Computed values

cubic Sr₂FeH₆ (space group Fm3̄m), neutral vacant H site, 36-atom cell by r²SCAN+rVV10 → calculated maximum gap around the Fermi energy 1.267 eV, calculated occupied-unoccupied gap 1.267 eV